formula & space group & theory & result \\
\hline
LiCdPSe₄ & I4̄, #82 & DFT-r2SCAN & volume per atom 27.2 Å^3/atom \\
CaB₃C₃ & P6̄2m, #189 & DFT-PBEsol & ρ 2.18 g/cm^3; density of states at the Fermi level 0.28 per eV per atom \\